When CsAsF4 (C2) is calculated with HSE06, the conduction-band effective mass is 1.28 m_e.

We ran HSE06 on a neutral palladium vacancy (V_Pd) in tetragonal CePdSb₂ (P4/nmm) (32-atom host supercell) and found that its density of states N(E) averaged over approximately E_F ± 0.4 eV is 0.721 states/eV per atom.

We ran PBEsol on a tin atom occupying an aluminum lattice site (Sn_Al) (site 6 of 6) in monoclinic aluminium oxide (Al₂O₃) (Pm) (1 out of 12) and found that its calculated widest gap in the density of states around E_F is 2.723 eV and its calculated HOMO-LUMO energy gap ΔE_HL is 0.000 eV. In the lab, undoped Al2O3 (phase not stated) shows a band gap of 8.85 eV (perpendicular orientation).

We ran r2SCAN+D3(BJ) on an isolated sheet of orthorhombic ZrSSe (Pmn2₁) (5-layer stack) and found that its energy of cleavage is 0.34 J/m2.